Calculated properties

Task: estimate the r2SCAN result for tetragonal YRe$_4$B$_4$ in P4$_2$/nmc.
Answer: mean Bader charge (Y) 1.73 e, mean Bader charge (Re) 0.12 e and mean Bader charge (B) -0.55 e

Q: What does r2SCAN give for rhombohedral Ba$_3$Pd$_7$B$_2$ in R$\bar{3}$m?
A: The mean Bader charge (Ba) is 1.18 e, the mean Bader charge (Pd) is -0.52 e and the mean Bader charge (B) is 0.05 e.

Task: estimate the r2SCAN result for tetragonal BaAuAl$_2$Sn in I4mm.
Answer: mean Bader charge (Ba) 1.23 e, mean Bader charge (Au) -2.46 e, mean Bader charge (Al) 1.25 e and mean Bader charge (Sn) -1.27 e

Q: What does r2SCAN give for tetragonal SrMg$_8$Ag$_4$ in I4/mmm?
A: The mean Bader charge (Sr) is 1.27 e, the mean Bader charge (Mg) is 1.09 e and the mean Bader charge (Ag) is -2.50 e.

Q: What does r2SCAN give for PtZnAl4 in I41/amd?
A: The mean Bader charge (Pt) is -4.29 e, the mean Bader charge (Zn) is -2.47 e and the mean Bader charge (Al) is 1.69 e.

Q: What does r2SCAN+rVV10 give for monoclinic Ba$_6$Rh$_2$IBr$_3$ in C2/m?
A: The mean Bader charge (Ba) is 1.18 e, the mean Bader charge (Rh) is -1.82 e, the mean Bader charge (I) is -0.83 e and the mean Bader charge (Br) is -0.88 e.

Q: What does r2SCAN give for orthorhombic SmPtGe$_2$ in Immm?
A: The mean Bader charge (Sm) is 1.60 e, the mean Bader charge (Pt) is -1.30 e and the mean Bader charge (Ge) is -0.15 e.

Q: What does r2SCAN+rVV10 give for Ba2HgAsP in Cmc21?
A: The mean Bader charge (Ba) is 1.32 e, the mean Bader charge (Hg) is -0.12 e, the mean Bader charge (As) is -1.32 e and the mean Bader charge (P) is -1.20 e.

Task: estimate the r2SCAN result for orthorhombic Sr$_3$Ni$_3$Si$_7$ in Amm2.
Answer: mean Bader charge (Sr) 1.33 e, mean Bader charge (Ni) -0.70 e and mean Bader charge (Si) -0.27 e

Q: What does r2SCAN+rVV10 give for rhombohedral RbNaTlSb in R3m?
A: The mean Bader charge (Rb) is 0.73 e, the mean Bader charge (Na) is 0.78 e, the mean Bader charge (Tl) is -0.12 e and the mean Bader charge (Sb) is -1.40 e.

Q: What does r2SCAN give for orthorhombic Ti$_2$Nb in Pmmn?
A: The mean Bader charge (Ti) is 0.55 e and the mean Bader charge (Nb) is -1.10 e.

Q: What does r2SCAN give for MnPd5S in P4/mmm?
A: The mean Bader charge (Mn) is 0.98 e, the mean Bader charge (Pd) is -0.12 e and the mean Bader charge (S) is -0.38 e.

Q: What does r2SCAN give for Ba9Nb10O30 in P-1?
A: The mean Bader charge (Ba) is 1.57 e, the mean Bader charge (Nb) is 2.55 e and the mean Bader charge (O) is -1.32 e.

Q: What does r2SCAN give for tetragonal La$_2$AgAl$_7$ in P4mm?
A: The mean Bader charge (La) is 1.38 e, the mean Bader charge (Ag) is -2.15 e and the mean Bader charge (Al) is -0.09 e.

Q: What does r2SCAN give for orthorhombic CaRu$_2$Ge$_2$ in Fddd?
A: The mean Bader charge (Ca) is 1.48 e, the mean Bader charge (Ru) is -0.69 e and the mean Bader charge (Ge) is -0.05 e.

Q: What does r2SCAN+rVV10 give for RbMgAsS3 in P21/m?
A: The mean Bader charge (Rb) is 0.83 e, the mean Bader charge (Mg) is 1.66 e, the mean Bader charge (As) is 0.90 e and the mean Bader charge (S) is -1.13 e.